First-principles data

| Formula | Space group | System | Method | Remark | Result |
|---|---|---|---|---|---|
| Pb2AlTaO6 | P4/mmm | (001) biaxial strain, ε = -1% | PET-OMAD-S+D3(BJ) (machine-learned potential) | - | energy relative to the unstrained cell 3.030 meV/atom; mean in-plane stress, positive in tension -4.133 GPa |
| Bi3AlO6 | R3 | (0001) biaxial strain, ε = +3% | DFT-PBE | - | energy relative to the unstrained cell 15.21 meV/atom; mean in-plane stress, positive in tension 5.704 GPa |
| Ga2Al2Sb3P | P3m1 | (0001) biaxial strain, ε = +3% | PET-OMat-S (machine-learned potential) | - | energy relative to the unstrained cell 17.38 meV/atom; mean in-plane stress, positive in tension 3.153 GPa |
| tetragonal ZrAl3 | - | +4.5% (001) biaxial strain, out-of-plane dimension fixed | PET-MAD-S 1.6 (machine-learned potential) | - | energy relative to the unstrained cell 50.62 meV/atom; mean in-plane stress, positive in tension 9.644 GPa |
| InGaSSe | R3m | +1.6% biaxial strain in the (0001) plane | PBE+D3 | - | energy relative to the unstrained cell 3.886 meV/atom; mean in-plane stress, positive in tension 1.505 GPa |
| Mn2FeCo | Immm | (001) biaxial strain, ε = +2.4% | PET-OMat-S (machine-learned potential) | - | energy relative to the unstrained cell 10.16 meV/atom; mean in-plane stress, positive in tension 5.449 GPa |
| CdZnSeTe | P3m1 | uniaxially strained by +1.6% along [11-20], zero transverse strain | SevenNet-0 (machine-learned potential) | - | energy relative to the unstrained cell 1.366 meV/atom; uniaxial stress, positive in tension 0.915 GPa |
| Ba3Cd2As4 | C2/m | -0.5% biaxial strain in the (100) plane | CHGNet 0.3.0+D3(BJ) (machine-learned potential) | - | energy relative to the unstrained cell 0.177 meV/atom; mean in-plane stress, positive in tension -0.198 GPa |
| PbZnSnSe4 | I-4 | uniaxially strained by +2% along [001], zero transverse strain | PET-OMAD-S (machine-learned potential) | - | energy relative to the unstrained cell 1.197 meV/atom; uniaxial stress, positive in tension 0.625 GPa |
| SnSi6C7 | R3m | +3% uniaxial strain along [11-20], other dimensions held | PET-MAD-S 1.6 (machine-learned potential) | - | energy relative to the unstrained cell 12.62 meV/atom; uniaxial stress, positive in tension 11.89 GPa |
| P2Te3 | Pnma | -3% (100) biaxial strain, out-of-plane dimension fixed | PBE+D3(BJ) | - | energy relative to the unstrained cell 17.12 meV/atom; mean in-plane stress, positive in tension -3.667 GPa |
| zincblende InAs | F-43m | strained +5.4% in shear between [001] and [110] | GFN1-xTB (tight binding) | - | energy relative to the unstrained cell 4.794 meV/atom; shear stress 1.026 GPa |
| argutite (GeO2) | - | (001) biaxial strain, ε = +1% | PBEsol+D3(BJ) | - | energy relative to the unstrained cell 2.064 meV/atom; mean in-plane stress, positive in tension 3.797 GPa |
| 413 MAX phase Ti4AlN3 | - | (0001) biaxial strain, ε = -2% | DFT-PBEsol | - | energy relative to the unstrained cell 13.41 meV/atom; mean in-plane stress, positive in tension -10.28 GPa |
| SiGe | R3m | (0001) biaxial strain, ε = +0.5% | DFT-r2SCAN | - | energy relative to the unstrained cell 0.681 meV/atom; mean in-plane stress, positive in tension 1.015 GPa |
| Ta2NbN3 | R32 | +1.6% (10-10) biaxial strain, out-of-plane dimension fixed | DFT-PBEsol | - | energy relative to the unstrained cell 14.72 meV/atom; mean in-plane stress, positive in tension 13.48 GPa |
| Ti2CN | R-3m | (0001) biaxial strain, ε = +0.75% | PET-OMat-S (machine-learned potential) | - | energy relative to the unstrained cell 1.823 meV/atom; mean in-plane stress, positive in tension 3.911 GPa |
| Mg6CdZnO8 | P4/mmm | (001) biaxial strain, ε = +0.75% | PET-MAD-S 1.6 (machine-learned potential) | - | energy relative to the unstrained cell 1.040 meV/atom; mean in-plane stress, positive in tension 2.188 GPa |
| CdZnW2O8 | P2 | strained +3% in shear between [001] and [010] | DFT-PBE | - | energy relative to the unstrained cell 1.701 meV/atom; shear stress 1.484 GPa |
| CdHg3STe3 | Pmm2 | uniaxially strained by +2.25% along [100], zero transverse strain | Stillinger-Weber (force field) | - | energy relative to the unstrained cell 3.554 meV/atom; uniaxial stress, positive in tension 1.600 GPa |
| ScAl5N6 | C2/m | +2% [010] uniaxial strain | PET-OMat-S+D3(BJ) (machine-learned potential) | - | energy relative to the unstrained cell 4.919 meV/atom; uniaxial stress, positive in tension 8.881 GPa |
| Sn5SiGe6 | P3m1 | (11-20) biaxial strain, ε = -1% | DFT (LDA) | doubtful | energy relative to the unstrained cell 1.985 meV/atom |
| YAl3O6 | C2/m | (001) biaxial strain, ε = +1.5% | DFT-PBE | - | energy relative to the unstrained cell 4.917 meV/atom; mean in-plane stress, positive in tension 4.684 GPa |
| GaAl2P3 | Cc | +3.6% biaxial strain in the (010) plane, other dimensions held | GFN1-xTB (tight binding) | - | energy relative to the unstrained cell 27.01 meV/atom; mean in-plane stress, positive in tension 5.095 GPa |
| SnGe2Te3 | P-3m1 | uniaxially strained by +4.5% along [11-20], zero transverse strain | DFT-PBEsol | - | energy relative to the unstrained cell 16.56 meV/atom; uniaxial stress, positive in tension 4.100 GPa |
| HfZrSi2O8 | I-4m2 | +1.6% biaxial strain in the (001) plane | DFT-PBE | - | energy relative to the unstrained cell 5.851 meV/atom; mean in-plane stress, positive in tension 5.111 GPa |
| Sn2SeTe | Amm2 | (001) biaxial strain, ε = +3% | DFT (LDA) | - | energy relative to the unstrained cell 19.19 meV/atom; mean in-plane stress, positive in tension 3.429 GPa |
| In2Al2S5O | C2 | uniaxially strained by +2% along [100], zero transverse strain | PET-OMAD-S+D3(BJ) (machine-learned potential) | - | energy relative to the unstrained cell 3.186 meV/atom; uniaxial stress, positive in tension 2.876 GPa |
| InGaAsSb | Pmm2 | (010) biaxial strain, ε = +0.75% | PET-OMat-S (machine-learned potential) | - | energy relative to the unstrained cell 0.940 meV/atom; mean in-plane stress, positive in tension 0.676 GPa |
| CdZnSSe | P3m1 | -1.6% [0001] uniaxial strain | DFT-PBEsol | - | energy relative to the unstrained cell 1.875 meV/atom; uniaxial stress, positive in tension -1.472 GPa |
| W7Mo | P-4m2 | +1.6% [001] uniaxial strain | EAM (force field) | - | energy relative to the unstrained cell 5.682 meV/atom; uniaxial stress, positive in tension 6.815 GPa |
| HfTi3O8 | C2/m | (001) biaxial strain, ε = +3.6% | DFT-PBE | - | energy relative to the unstrained cell 27.44 meV/atom; mean in-plane stress, positive in tension 11.04 GPa |